- β-Si3N4 [P63/m], started as P63: non-SCC DFTB (tight binding) energy relative to the P63/m structure 0.00 meV/atom